| crystal | space group | case | functional | remark | result |
|---|---|---|---|---|---|
| m-HfO$_2$ | - | defect pair of silicon at the hafnium position and scandium at the hafnium position (SiHf–ScHf), charge 0, spin 1/2, about C1 symmetry, nucleus: O with 1 Si at 1.83 Å and 2 Hf at 2.11 Å, 2.48 Å from the atom with the most spin | DD-PBE0 on HSE06 geometries | a lower, rearranged state exists | Fermi contact hyperfine coupling a$_{iso}$ of ¹⁷O -2.86 MHz; anisotropic part b of the ¹⁷O hyperfine interaction (A∥ = a$_{iso}$ + 2b) -3.32 MHz; nuclear quadrupole coupling constant of ¹⁷O -2.85 MHz; Voronoi spin population of the atom 0.017 electrons |
| HfZrO4 | Pc | Cr on Hf's site, polar orthorhombic phase, Hf and Zr in alternate (001) planes, charge -2, spin 2, about C1 symmetry, nucleus: O with 2 Zr at 1.95 to 2.05 Å and 1 Cr at 2.28 Å, 2.28 Å from the atom with the most spin | r²SCAN on HSE06 geometries | in a test radical the isotropic part was over 25% off the all-electron value | Fermi contact hyperfine coupling a$_{iso}$ of ¹⁷O -12.2 MHz; anisotropic part b of the ¹⁷O hyperfine interaction (A∥ = a$_{iso}$ + 2b) -1.17 MHz |
| monoclinic ZrO$_2$ | - | defect pair of an oxygen vacancy and strontium at the zirconium position (VO–SrZr), charge +1, spin 1/2, on the O site with 3 Zr at a mean 2.09 Å, about C1 symmetry, nucleus: O with 3 Zr at 2.17 to 2.34 Å and 1 O at 2.24 Å, with the most spin | HSE06 | this charge is never the stable one | Fermi contact hyperfine coupling a$_{iso}$ of ¹⁷O -43.0 MHz; anisotropic part b of the ¹⁷O hyperfine interaction (A∥ = a$_{iso}$ + 2b) -113 MHz; nuclear quadrupole coupling constant of ¹⁷O -13.1 MHz; EFG asymmetry parameter η 0.22; Voronoi spin population of the atom 0.743 electrons; site-projected net spin of s character (PAW sphere) 0.011 electrons |
| theta-Al$_2$O$_3$ | - | defect pair of hydrogen in an interstitial position and fluorine at the oxygen position (H$_{\mathrm{i}}$–F$_{\mathrm{O}}$), charge +1, spin 1/2, on the O site with 3 Al at a mean 1.83 Å, about C1 symmetry, nucleus: O with 3 Al at 1.77 to 1.87 Å, 2.28 Å from the atom with the most spin | PBEsol on HSE06 geometries | this charge is never the stable one | Fermi contact hyperfine coupling a$_{iso}$ of ¹⁷O -34.3 MHz; anisotropic part b of the ¹⁷O hyperfine interaction (A∥ = a$_{iso}$ + 2b) -6.51 MHz; nuclear quadrupole coupling constant of ¹⁷O 3.06 MHz; Voronoi spin population of the atom 0.040 electrons |
| rutile TiO$_2$ | - | cobalt at the titanium position (CoTi), charge 0, spin 1/2, about C1 symmetry, nucleus: O with 2 Ti at 1.87 to 2.07 Å and 1 Co at 1.89 Å, 1.89 Å from the atom with the most spin | PBEsol on HSE06 geometries | a lower, rearranged state exists | Fermi contact hyperfine coupling a$_{iso}$ of ¹⁷O -2.26 MHz; anisotropic part b of the ¹⁷O hyperfine interaction (A∥ = a$_{iso}$ + 2b) 4.78 MHz; nuclear quadrupole coupling constant of ¹⁷O -4.98 MHz; Voronoi spin population of the atom 0.029 electrons |
| zincite (ZnO) | - | defect pair of nitrogen at the oxygen position and copper at the zinc position (NO–CuZn), charge +3, spin 1/2, about Cs symmetry, nucleus: O with 4 Zn at 1.90 to 2.02 Å, 3.02 Å from the atom with the most spin, mean of 2 alike | DD-PBE0 on HSE06 geometries | may be spin-contaminated | Fermi contact hyperfine coupling a$_{iso}$ of ¹⁷O -0.93 MHz; anisotropic part b of the ¹⁷O hyperfine interaction (A∥ = a$_{iso}$ + 2b) -1.43 MHz; nuclear quadrupole coupling constant of ¹⁷O -1.66 MHz; Voronoi spin population of the atom 0.007 electrons |
| MgO | Fm-3m | Ti on Mg's site, charge 0, spin 1, about C2h symmetry, nucleus: O with 5 Mg at 2.03 to 2.10 Å and 1 Ti at 2.19 Å, 2.19 Å from the atom with the most spin, mean of 2 alike | DD-PBE0 on HSE06 geometries | - | Fermi contact hyperfine coupling a$_{iso}$ of ¹⁷O 0.97 MHz; anisotropic part b of the ¹⁷O hyperfine interaction (A∥ = a$_{iso}$ + 2b) 1.56 MHz; nuclear quadrupole coupling constant of ¹⁷O -0.17 MHz; Voronoi spin population of the atom 0.052 electrons |
| ZrSiO$_4$ | I4$_1$/amd, #141 | defect pair of hydrogen in an interstitial position and lanthanum at the zirconium position (H$_{\mathrm{i}}$–La$_{\mathrm{Zr}}$), charge -1, spin 1/2, about C1 symmetry, nucleus: O with 1 Si at 1.60 Å and 2 Zr at 2.15 to 2.20 Å, 2.15 Å from the atom with the most spin | PBEsol on HSE06 geometries | this charge is never the stable one | Fermi contact hyperfine coupling a$_{iso}$ of ¹⁷O 5.05 MHz; anisotropic part b of the ¹⁷O hyperfine interaction (A∥ = a$_{iso}$ + 2b) -1.29 MHz; Voronoi spin population of the atom 0.030 electrons |
| quartz (SiO$_2$) | P3$_2$21, #154 | defect pair of potassium in an interstitial position and gallium at the silicon position (K$_{\mathrm{i}}$–Ga$_{\mathrm{Si}}$), charge +1, spin 1/2, about C1 symmetry, nucleus: O with 1 Si at 1.69 Å and 1 Ga at 1.93 Å, with the most spin | r²SCAN on HSE06 geometries | HSE06, which gave the structure, may spread the hole too far; in a test radical the isotropic part was over 25% off the all-electron value | Fermi contact hyperfine coupling a$_{iso}$ of ¹⁷O -76.0 MHz; anisotropic part b of the ¹⁷O hyperfine interaction (A∥ = a$_{iso}$ + 2b) -96.1 MHz |
| HfSiO$_4$ | I4$_1$/amd, #141 | defect pair of fluorine at the oxygen position and aluminum at the silicon position (FO–AlSi), charge +1, spin 1/2, about C1 symmetry, nucleus: O with 1 Si at 1.63 Å and 2 Hf at 2.11 to 2.31 Å, 2.76 Å from the atom with the most spin | HSE06 | - | Fermi contact hyperfine coupling a$_{iso}$ of ¹⁷O -5.02 MHz; anisotropic part b of the ¹⁷O hyperfine interaction (A∥ = a$_{iso}$ + 2b) -6.41 MHz; nuclear quadrupole coupling constant of ¹⁷O 3.03 MHz; EFG asymmetry parameter η 0.80; Voronoi spin population of the atom 0.034 electrons; site-projected net spin of s character (PAW sphere) 0.001 electrons |
| cubic Y$_2$O$_3$ | Ia$\bar{3}$, #206 | defect pair of zirconium at the yttrium position and fluorine at the oxygen position (ZrY–FO), charge +1, spin 1/2, on the Y site with 6 O at a mean 2.28 Å, about C1 symmetry, nucleus: O with 4 Y at 2.24 to 2.32 Å, 3.9 Å from the atom with the most spin | PBEsol on HSE06 geometries | - | Fermi contact hyperfine coupling a$_{iso}$ of ¹⁷O -8.38 MHz; anisotropic part b of the ¹⁷O hyperfine interaction (A∥ = a$_{iso}$ + 2b) -1.75 MHz; nuclear quadrupole coupling constant of ¹⁷O -0.62 MHz; Voronoi spin population of the atom 0.032 electrons |
| beta-Ga$_2$O$_3$ | - | tantalum at the gallium position (TaGa), charge +1, spin 1/2, on the Ga site with 6 O at a mean 2.00 Å, about Cs symmetry, nucleus: O with 3 Ga at 1.89 to 2.08 Å and 1 Ta at 2.14 Å, 2.14 Å from the atom with the most spin, mean of 2 alike | HSE06 | sensitive to the k-mesh | Fermi contact hyperfine coupling a$_{iso}$ of ¹⁷O -3.42 MHz; anisotropic part b of the ¹⁷O hyperfine interaction (A∥ = a$_{iso}$ + 2b) -2.38 MHz; nuclear quadrupole coupling constant of ¹⁷O -2.44 MHz; EFG asymmetry parameter η 0.53; Voronoi spin population of the atom 0.039 electrons; spin-up minus spin-down p occupation in the atom's PAW sphere 0.002 electrons |
| hexagonal La$_2$O$_3$ | - | manganese at the lanthanum position (MnLa), charge +2, spin 1, about C3v symmetry, nucleus: O with 1 Mn at 1.68 Å and 3 La at 2.72 to 2.85 Å, 1.68 Å from the atom with the most spin, mean of 3 alike | r²SCAN on HSE06 geometries | in a test radical the isotropic part was over 25% off the all-electron value | Fermi contact hyperfine coupling a$_{iso}$ of ¹⁷O -5.64 MHz; anisotropic part b of the ¹⁷O hyperfine interaction (A∥ = a$_{iso}$ + 2b) -9.39 MHz |